* orthorhombic WMoSeTe$_3$ (Pmm2, No. 25), neutral Te on the W site (Te$_\text{W}$) (next to 6 Te), 24-atom host supercell, chemical potentials taken from the elemental phases: r2SCAN+rVV10 (remark: doubtful) formation energy 2.91 eV